{"formula": "Mo4ThK4O16", "sg": "I41/a", "xc": "DFT (r2SCAN)", "nearest-neighbour Mo–O distance [Å]": 1.73, "nearest-neighbour Th–O distance [Å]": 2.40, "nearest-neighbour K–O distance [Å]": 2.66}
{"formula": "InBiSeS2", "sg": "P21/m", "xc": "r²SCAN+rVV10", "nearest-neighbour In–S distance [Å]": 2.47, "nearest-neighbour In–Se distance [Å]": 2.55, "nearest-neighbour Bi–S distance [Å]": 2.71}
{"formula": "Ba4Ti3O10", "sg": "Fmm2", "xc": "DFT (r2SCAN)", "nearest-neighbour Ti–O distance [Å]": 1.86, "nearest-neighbour Ba–O distance [Å]": 2.73}
{"formula": "AlMo2TiC2", "sg": "P63/mmc", "xc": "DFT (r2SCAN)", "nearest-neighbour Mo–C distance [Å]": 2.11, "nearest-neighbour Ti–C distance [Å]": 2.15, "nearest-neighbour Mo–Al distance [Å]": 2.78}